Computed values

crystal & space group & case & functional & result \\
\hline
Li$_2$MnScCrO$_5$ & No. 9 & - & DFT-HSE06 & calculated band gap 3.58 eV \\
CSe2 & Cmce & no spin & r2SCAN+rVV10 & calculated band gap 2.02 eV \\
CaBi$_2$ZrS$_6$ & No. 164 & - & DFT-r2SCAN & heat of formation -1.19 eV/atom \\
MnCo$_2$Ir & No. 63 & - & DFT-r2SCAN & cell volume per atom 12.7 Å^3/atom \\